DFT results

1. Zn2FeV3O11 (P-1): r²SCAN+U magnetic moment 0.00 μB per atom
2. CeCoGa (C2/m): DFT-r2SCAN magnetic moment 0.00 μB per atom
3. GeLaSb (Cmcm, #63): DFT-r2SCAN magnetic moment 0.00 μB per atom
4. Er4RuHg (F-43m): r²SCAN+rVV10 (remark: 4f moments left out) magnetic moment 0.00 μB per atom
5. HfN32Sr32V7 (P1, #1): HSEsol (remark: the magnetic order is undecided) magnetic moment 0.01 μB per atom
6. ClO4Sr2V (Pbcm, #57): DFT-r2SCAN magnetic moment 0.00 μB per atom
7. SiTe3Y (P-31m, #162): r²SCAN+rVV10 magnetic moment 0.00 μB per atom
8. KLa4Se5 (C2/m): DFT-r2SCAN magnetic moment 0.00 μB per atom
9. Ag2S3Si (P2_1/c, #14): DFT-HSE06 magnetic moment 0.00 μB per atom
10. BLiO3Zn (Cc, #9): DFT-r2SCAN magnetic moment 0.00 μB per atom
11. AlBa24O60Sc23 (Pm, #6): DFT-r2SCAN magnetic moment 0.00 μB per atom
12. Aurivillius-phase strontium bismuth tantalate (Cmc2_1, #36): r²SCAN+rVV10 magnetic moment 0.00 μB per atom